DFT results

crystal; symmetry; case; theory; remark; result
quartz (SiO₂); P3₂21, No. 154; substitutional scandium impurity at the silicon site, charge +1, spin 1, about C1 symmetry, nucleus: Sc with 5 O at 1.85 to 2.32 Å, part of the defect, 3.27 Å from the atom with the most spin; HSE; a lower, rearranged state exists; "net spin on the atom (in its Voronoi cell) -0.012 electrons; net s spin on the atom (in its PAW sphere) -0.002 electrons; net p spin on the atom (in its PAW sphere) -0.002 electrons; net d spin on the atom (in its PAW sphere) -0.013 electrons"
Si; -; complex of an iron interstitial defect and a substitutional boron impurity, charge +1, spin 2, about Cs symmetry, nucleus: Fe with 1 B at 2.17 Å and 9 Si at 2.44 to 2.87 Å, part of the defect and with the most spin; PBEsol on HSE06 geometries; -; net spin on the atom (in its Voronoi cell) 2.245 electrons
baddeleyite-type HfO₂; -; substitutional manganese impurity at the hafnium site, charge -1, spin 2, about C1 symmetry, nucleus: Hf with 7 O at 2.04 to 2.27 Å, 3.3 Å from the atom with the most spin; HSE; -; "net spin on the atom (in its Voronoi cell) 0.004 electrons; net d spin on the atom (in its PAW sphere) 0.004 electrons"
GaAs; -; vacancy on the arsenic sublattice, charge 0, spin 1/2, about Cs symmetry, nucleus: As with 4 Ga at 2.45 to 2.46 Å, 6.28 Å from the atom with the most spin, mean of 2 alike; DD-PBE0 on HSE06 geometries; this charge is never the stable one; net spin on the atom (in its Voronoi cell) 0.018 electrons
4H-SiC; P63mc; P on Si's site next to a vacancy of Si, 4H polytype, charge 0, spin 3/2, on the hexagonal site of Si and the quasi-cubic site of Si, about Cs symmetry, nucleus: Si with 4 C at 1.84 to 1.91 Å, 1.84 Å from the atom with the most spin, mean of 2 alike; HSE; -; "net spin on the atom (in its Voronoi cell) 0.011 electrons; net s spin on the atom (in its PAW sphere) -0.003 electrons; net p spin on the atom (in its PAW sphere) -0.007 electrons; net d spin on the atom (in its PAW sphere) 0.011 electrons"
zinc-blende SiGe; F-43m; vacancy of Ge next to a vacancy of Si, an ordered alloy, charge +1, spin 1/2, about Cs symmetry, nucleus: Si with 3 Ge at 2.42 to 2.54 Å, 3.65 Å from the atom with the most spin, mean of 2 alike; HSE; -; "net spin on the atom (in its Voronoi cell) 0.018 electrons; net s spin on the atom (in its PAW sphere) 0.003 electrons; net d spin on the atom (in its PAW sphere) 0.002 electrons"
Si₂N₂O; Cmc2₁, No. 36; substitutional titanium impurity at the silicon site, charge -2, spin 1, about C1 symmetry, nucleus: Si with 1 O at 1.64 Å and 3 N at 1.64 to 1.75 Å, 3.31 Å from the atom with the most spin; PBEsol on HSE06 geometries; "this charge is never the stable one; the ground state is unsure"; net spin on the atom (in its Voronoi cell) 0.020 electrons
HfSiO4; I41/amd; vacancy of O next to a vacancy of O, charge -3, spin 1/2, about C1 symmetry, nucleus: O with 1 Si at 1.62 Å and 2 Hf at 2.17 to 2.36 Å, 3.7 Å from the atom with the most spin; r2SCAN on HSE06 geometries; -; net spin on the atom (in its Voronoi cell) 0.029 electrons